Task: estimate the r2SCAN molecular dynamics result for the recoil ejection of O from the surface of Ir(111), with a quarter layer of O in fcc hollows (2×2) (4.96 eV O recoil perpendicular to and away from the surface, outermost site, 3 O–Ir surface bonds, cell area 1.02 nm², 0 K, one run).
Answer: local magnetic moment in the atomic spheres of the O at 7.31 fs 0.00 μB, local magnetic moment in the atomic spheres of the O at 17.17 fs 1.03 μB, local magnetic moment in the atomic spheres of the O at 32.47 fs 1.36 μB and local magnetic moment in the atomic spheres of the O at 50.47 fs 1.46 μB

Task: estimate the HISS result for the point defect Rh_Ge in argutite (GeO2) (net spin moment: 1 μB for charge 0, 0 μB for charge -1) (remark: this method missed its lab check).
Answer: acceptor ionization energy (0/-1) 2.26 eV and Ec − ε(0/-1) 2.78 eV

Task: estimate the PBEsol on rescaled r2SCAN geometries result for a freestanding 1.86-nm-thick (110)-oriented thin film of cubic RuSi (space group No. 221) (9-monolayer film, J ∥ [001], 300 K) (remark: not checked against measurements).
Answer: ballistic conductance per unit width at E − EF = -0.2 eV 16.2 G₀/nm, ballistic conductance per unit width at E − EF = -0.1 eV 16.4 G₀/nm, ballistic conductance per unit width at E − EF = +0.1 eV 15.5 G₀/nm and ballistic conductance per unit width at E − EF = +0.2 eV 14.4 G₀/nm

Q: What does ωB97M-V/SMD//B3LYP-D4 with 12 explicit outer waters and a learned potential's vibrations give for the aqueous conversion of [Zr(C2H3O2)(OH)2(H2O)5]⁺ (dodecahedral, singlet, ligand bound by 1 carboxyl O) to [Zr(C2H3O2)(OH)2(H2O)3]⁺ (octahedral, singlet, ligand bound by 1 carboxyl O) (balanced by liquid water; ligand, in any protonation state: acetate) (remark: not checked against measurements; unsure by about 10 kJ/mol)?
A: The ΔG⦵ at 25 °C is 14.0 kJ/mol.

Task: estimate the RPBE//rev-vdW-DF2 result for SiH4 adsorbed on Si-terminated MnP-type RhSi(011) (axes b < a < c) precovered with 12.6 Si per nm² (surface cell area 1.58 nm²) (remark: the same calculation in rev-vdW-DF2 missed its lab check on clean surfaces; the search may have missed a lower arrangement of the layer; it binds differently on the clean surface).
Answer: change in adsorption energy relative to the clean surface (positive = weaker binding) -0.01 eV

Task: estimate the HSE06-D3(BJ)//r2SCAN+rVV10 result for the etch step (*O)3SiF + CHF3(g) → (*O)2SiF2 + *OCHF2 (CHF3 breaking the Si-O back bond) on non-crystalline SiO2 bearing 4.1 fluorine atoms per nm² (central Si with r(Si–F) = 1.56 Å and r(Si–O) = 1.61, 1.62, 1.64 Å before reaction, scissile bond 1.64 Å, A_cell = 1.45 nm²) (remark: one edge is a state of the slab's back; one patch of a glass that a learned potential made; one site of one small amorphous model; the surface is metastable, as it has a lower form).
Answer: calculated E_gap (thin slab, incl. surface states, before reaction) 7.63 eV, slab HOMO energy vs. vacuum before the reaction step -9.82 eV, position of the slab's lowest empty level prior to reaction, with the vacuum level set to zero -2.19 eV, calculated gap between the highest occupied and lowest unoccupied levels of the thin slab at the TS, including surface states 3.71 eV and calculated thin-slab energy gap with the products still on the surface, taking surface states into account 7.74 eV

Q: What does PW6B95-D3(BJ)//ωB97X-D3(BJ) give for the protonolysis reaction Ta(OH)2Cl3(g) + H2O(g) → Ta(OH)3Cl2(g) + HCl(g) (remark: the same calculation in ωB97M-V missed its lab check on transition metals' reaction enthalpies)?
A: The heat of reaction ΔH at 298 K is 3.0 kJ/mol.

Q: What does optB86b-vdW on r2SCAN geometries give for vacancy-mediated migration of Ge in hexagonal MoC (space group No. 187) (substitutional on the Mo site, paired with V_Mo) (remark: the same calculation in r2SCAN missed its lab check)?
A: The Ea for diffusion at constant cv is 2.26 eV.

Task: estimate the r²SCAN result for a single interstitial In atom in a-Ru72B28 (atom relaxed after insertion at the largest voids, unweighted mean over sites) (remark: a learned potential made the glass).
Answer: QB(In), relaxed site 0.65 e, V_Bader(In) at the energy minimum 14.2 Å³, m_In at the local minimum 0 μB and nearest-neighbour distance from In at its equilibrium position 2.52 Å

Task: estimate the r2SCAN on HSE06 geometries result for the Al_Si–V_C complex in 3C-SiC (3C polytype, charge 0, spin 1/2, about Cs symmetry, nucleus: Si with 4 C at 1.88 to 1.90 Å, 3.04 Å from the atom with the most spin).
Answer: site spin magnetisation (Voronoi-cell integration) 0.013 electrons

Task: estimate the rev-vdW-DF2 result for the band of the rock of CH3 bonded to C (mixed with the twist of CH2 bonded to Al and C; the higher in wavenumber of 2 such; one mode per cell) at the reacting site after the step O-H* + AlEt3 → O-AlEt2* + C2H6 on hydroxyl-terminated monoclinic HfO2(-111) with 2.3 terminal and 2.3 bridged OH per nm² (cell area 1.3 nm²) (remark: such values missed their lab check in r2SCAN+rVV10; the product may have lower forms).
Answer: harmonic frequency 1166 1/cm

Task: estimate the HISS result for the point defect Co_Al in 2H-AlN (net spin moment: 4 μB for charge 0, 3 μB for charge -1) (remark: from an extrapolated curve; such barriers missed their lab check, and real ones can be far lower).
Answer: classical barrier for hole capture at charge state -1 (configuration-coordinate diagram) 0.82 eV

Task: estimate the ωB97M-V without VV10//ωB97X-D3(BJ) result for gaseous ScCl2(OSiMe3) (name: dichloro(trimethylsiloxo)scandium) (remark: not checked against measurements).
Answer: mean static electronic polarisability 18.9 Å³

Task: estimate the rev-vdW-DF2 result for CH3CH2OH* → CH3CH2O* + H* on Pt(111) (remark: not checked against measurements).
Answer: energy of reaction with all species adsorbed separately 0.45 eV

Task: estimate the transition-state theory with Eckart tunneling on ωB97M-V//ωB97X-D3(BJ) result for the gas-phase oxidative addition Ru(CH3)Cp(CO) + CH3OH → RuH(CH3O)(CH3)Cp(CO) (remark: this method missed its lab check on rates; may be far slower at low pressure).
Answer: log10 k_HPL at 100 °C (k in cm³/molecule/s) -20.9, log10 k_HPL at 200 °C (k in cm³/molecule/s) -19.8, log10 k_HPL at 300 °C (k in cm³/molecule/s) -19.0 and log10 k_HPL at 400 °C (k in cm³/molecule/s) -18.4

Q: What does rev-vdW-DF2 give for an interstitial of H within the atomic layer of free-standing single-layer GaSe (remark: one charge is never the lowest in HSE06 (negative U); its spin or shape changed in this method; such values missed their lab check)?
A: The ε(+1/0) − Ev is 1.39 eV, the donor ionization energy (+1/0) is 0.47 eV, the charge-state transition energy E(+1/0) on the absolute vacuum scale is -4.62 eV, the acceptor ionization energy (0/-1) is 0.96 eV, the Ec − ε(0/-1) is 0.91 eV and the charge-state transition energy E(0/-1) on the absolute vacuum scale is -5.06 eV.

Q: What does r2SCAN+rVV10 give for zinc blende Zn0.67Mg0.33O with Li on 4.17% of the cation sites and compensating vacancies on 2.08% of the O sites (stress-free, one quasi-random Zn30Mg16Li2O47 cell) (remark: not checked against measurements)?
A: The energy relative to the wurtzite phase is 33.5 meV per formula unit.

Task: estimate the harmonic transition-state theory on r2SCAN+rVV10//rev-vdW-DF2 result for CH3N(C)CHCHO* → CH3N(C)CHCO* + H* on Co(0001) (remark: the same calculation in rev-vdW-DF2 missed its lab check on barriers).
Answer: log10 kf(200 °C) in s⁻¹ 6.0, log10 kf(300 °C) in s⁻¹ 7.1, log10 kf(400 °C) in s⁻¹ 7.9 and log10(k_rev/s⁻¹) at 300 °C, per site at unit coverages 3.1

Q: What does ωB97X-D3(BJ) give for the homogeneous gas reaction in which WH(CH3)5 and BH3 swap ligands to yield WH2(CH3)4 and BH2CH3?
A: The reacting W-C bond length in reactant 1 is 2.13 Å, the W-C Mayer BO (reacting bond, reactant 1) is 1.08, the first reactant's Hirshfeld charge on tungsten is 0.58 e, the length of the boron–hydrogen bond that reacts in the second reactant is 1.20 Å, the Mayer bond order of the reacting B-H bond in the second reactant is 0.98 and the B Hirshfeld charge (reactant 2) is 0.18 e.

Q: What does r²SCAN give for GB diffusion of Al in fcc Rh, Σ9 (221)[1-10] symmetric tilt boundary (remark: this method missed its lab check)?
A: The E_seg relative to the most stable bulk Rh site (negative = bound) is -0.09 eV.

Q: What does PBEsol on r2SCAN geometries give for one impact of a neutral 35 eV Ar atom on bare Si(100), with buckled dimers (p(2×2)) (incident along the normal, aimed at a point 0.1 Å from the highest Si atom, on a line that passes 0.10 Å from Si at the top and 1.82 Å from Si 1.4 Å below the top, slab at 0 K) (remark: not checked against measurements; the slab is thin for this impact; not converged with the k-mesh; one trajectory, not a mean)?
A: The net energy change of the relaxed slab plus any departed species at rest, relative to the pristine slab and the free projectile is 4.32 eV.

Task: estimate the r²SCAN result for cubic CeO2 (space group No. 225) (fluorite lattice, pulled along [100], free to deform laterally and in shear) (remark: run without spin, though a magnetic state lies lower at the highest stress; past the first instability in r2SCAN).
Answer: interatomic distance for the most elongated O–O neighbor pair under 37.5% tensile strain 3.740 Å, interatomic distance for the most elongated O–O neighbor pair under 40% tensile strain 3.808 Å, interatomic distance for the most elongated O–O neighbor pair under 42.5% tensile strain 3.876 Å, interatomic distance for the most elongated O–O neighbor pair under 45% tensile strain 3.944 Å, interatomic distance for the most elongated O–O neighbor pair under 47.5% tensile strain 4.012 Å and interatomic distance for the most elongated O–O neighbor pair under 50% tensile strain 4.080 Å

Task: estimate the LAK on r2SCAN geometries result for a Ga atom (bonded to 4 O; 3.42 Å from the defect) at an O vacancy with one H 2.1 Å away (charge -1; as H on metal; the missing O was bonded to 3 In; the metals nearest to the vacant site are In at 1.8 Å, In at 2.1 Å, In at 2.5 Å, In at 3.7 Å and In at 3.7 Å) in amorphous In-Ga-Zn-O (In:Ga:Zn = 3:1:2) (remark: such values missed their lab check; a learned potential made the glass; the structure isn't a minimum in HSE06; it may ionize in a larger cell; metals trap two of the electrons, and in HSE06 such forms are almost never as stable as charge +1; the sign means little, as η is near 1).
Answer: ⁷¹Ga QCC (C_Q) -13.3 MHz

Task: estimate the dielectric-dependent range-separated hybrid r2SCAN result for O on B's site beside O on N's site in free-standing monolayer h-BN (remark: the same atoms are lower as another defect; the conduction band edge is a weakly bound state; such values missed their lab check).
Answer: donor ionization energy (+1/0) 6.66 eV and Ec − ε(0/-1) 1.76 eV

Q: What does HISS give for substitutional phosphorus on the silicon site in the vicinity of the polar-face 4H-SiC/SiO2 interface (2.3 Å into the amorphous SiO2 from interface 2, the C face, (000-1), of 4H-SiC against SiO2, at a site bonded to 1 C + 3 O) (remark: one site in one model; its depth differs with its charge; the same calculation in HSE06 missed its lab check)?
A: The spacing of the (q/q−1) and (q+1/q) charge transition levels, U_eff = ε(q/q−1) − ε(q+1/q), at q = 0 is -1.84 eV.

Task: estimate the PW6B95-D3(BJ)//ωB97X-D3(BJ) result for the gas-phase ligand exchange TaI5 + GeH4 → TaHI4 + GeH3I (remark: not checked against measurements).
Answer: heat of reaction ΔH at 298 K 29.4 kJ/mol

Q: What does optB86b-vdW give for a bilayer of SnSSe (Se-Sn-S from the bottom) on ZrS2 in AbC AbC stacking (sites lettered from the bottom, anions in capitals, strained to a common lattice) (remark: not checked against measurements; sensitive to the choice of valence shells)?
A: The interlayer separation measured between the facing planes of atoms is 3.007 Å.

Task: estimate the HSE result for the point defect Co_Si in sinoite (Si2N2O) (charge -2, spin 3/2, about C1 symmetry, nucleus: Si with 1 O at 1.64 Å and 3 N at 1.65 to 1.75 Å, 3.16 Å from the atom with the most spin) (remark: the isotropic part lacks core polarization).
Answer: eigenvalue of A(²⁹Si) closest to zero -0.16 MHz, ²⁹Si A-tensor principal component of second-largest magnitude -0.76 MHz and ²⁹Si HF tensor principal value Aii (largest in magnitude) -1.57 MHz

Task: estimate the r2SCAN+rVV10 result for a surface O atom (bonded to 2 Ga, and to Hf of the adsorbate; 1.4 Å below the adsorbate-free surface's top heavy atom) beside the adsorbed product of the step O-Hf(NEtMe)3* + H2O → O-Hf(NEtMe)2(OH)* + HNEtMe (earlier: Hf(NEtMe)4 binds at O-H and loses NEtMe as HNEtMe) on am-InGaZnO4 with a surface OH concentration of 6.9 per nm² (adsorbed at an areal density of 0.86/nm²) (remark: one small patch, and a learned potential made the glass; the surface is metastable, as it has a lower form; the product may have lower forms).
Answer: shortest O-Ga bond distance 1.79 Å, longest O-Ga bond distance 1.86 Å and d(O–Hf_ads) 2.25 Å

Q: What does optB88-vdW//rev-vdW-DF2 give for the reaction Al(N(CH3)2)3* → Al(N(CH3)2)2* + N(CH3)2* on Al-terminated θ-CuAl2(001) precovered with 2.2 acac per nm² (1.83 nm² cell, acac: acetylacetonate) (remark: the same calculation in rev-vdW-DF2 missed its lab check on clean surfaces' barriers; the layer has a lower arrangement that the search missed; the surface itself rearranges; the layer rearranges into a higher form than its reference, and a lower one may exist)?
A: The ETS − E(gas-phase reactant) is -0.06 eV and the change in apparent activation energy relative to the clean surface, both measured from the gas phase is 1.89 eV.

Q: What does DD-r2SCAN give for C on O's site in rutile SnO2 (space group P42/mnm) (net spin 0 μB at charge +6 and 1 μB at charge +5) (remark: it has rearranged away from the named sites; the same atoms are lower as another defect; one charge is never the lowest (negative U); an unsure charge correction)?
A: The ε(+6/+5) − Ev is 1.93 eV and the Ec − ε(+6/+5) is 2.06 eV.

Q: What does r2SCAN+rVV10 give for one He atom in amorphous SiOₓ with x = 1.5 (modelled as Si44O66) (at one cell's lowest site, centred 2.85 Å from the nearest atom of the undisturbed glass, closest contact He to O 2.87 Å, at rest) (remark: the glass is a bond-switching model)?
A: The rigid-host harmonic ω_max of the guest is 160 1/cm, the 2nd highest harmonic frequency from the guest-only partial Hessian is 100 1/cm and the 3rd highest harmonic normal-mode frequency of the gas species with the glass network fixed is 70 1/cm.